MS0 gives Mg₂GeSiO₆(010) (P2₁/c, no. 14) (thickness t = 7.6 Å) an electron affinity χ of 3.31 eV.